Calculated properties

When a (110)-oriented surface of Mo$_8$W$_2$Ta in No. 12 (t$_{film}$ = 8.3 Å) is calculated with MACE-MPA-0 (machine-learned potential), the E$_{surf}$ is 3.27 J/m2.